{"formula": "Sn(OH)Br", "sg": "R-3", "xc": "r2SCAN+rVV10", "magnetic moment per atom [μB per atom]": 0.00}
{"formula": "3R-indium(II) selenide", "xc": "G0W0 with spin-orbit coupling", "theoretical band-gap energy [eV]": 1.41, "measured": "band gap 1.32 eV (rhombohedral, indirect)"}
{"formula": "CuTiO2(SeO3)", "sg": "P21/c", "xc": "r2SCAN+rVV10", "formation energy per atom [eV atom⁻¹]": -1.75}
{"formula": "Ta2Mo2SiB6", "sg": "Cmmm", "xc": "r2SCAN", "V/N [Å3/atom]": 9.8}